r2SCAN+U run on Mo2MnCsO8 (C2/m) finished: ΔEf = -2.1 eV/atom
r2SCAN+rVV10 run on TlLiI4 (I-4) finished: ΔEf = -0.7 eV/atom
r²SCAN run on SrFe2Ga3 (Cmcm) finished: ΔEf = -0.3 eV/atom
r2SCAN+U run on TlGaNpBr6 (P42nm) finished: ΔEf = -1.2 eV/atom
r²SCAN run on Nb4FeGe3 (I4/mcm) finished: ΔEf = -0.5 eV/atom
r²SCAN run on KO8 (P1) finished: ΔEf = -0.3 eV/atom
r2SCAN+U+rVV10 run on VPbRbBr6 (C2) finished: ΔEf = -1.2 eV/atom
r²SCAN run on Sn2Ca3S7 (Pbam) finished: ΔEf = -1.4 eV/atom
r2SCAN+rVV10 run on Pb2Cs2TeSe2 (C2/m) finished: ΔEf = -0.9 eV/atom
r²SCAN run on Ga2Ru2BaB (P4/mmm) finished: ΔEf = -0.5 eV/atom
r²SCAN run on Dy2Ni12P7 (P-6) finished: ΔEf = -0.8 eV/atom
r²SCAN run on SrPuN2 (P63/mmc) finished: ΔEf = -1.3 eV/atom
r²SCAN run on Co5HoP3 (Pnma) finished: ΔEf = -0.8 eV/atom
r²SCAN run on Cu3Co2Zr3 (P-62m) finished: ΔEf = -0.1 eV/atom
r²SCAN run on PtSrS3 (Pnma) finished: ΔEf = -1.2 eV/atom
r²SCAN run on Ga5Sc3 (Cmcm) finished: ΔEf = -0.7 eV/atom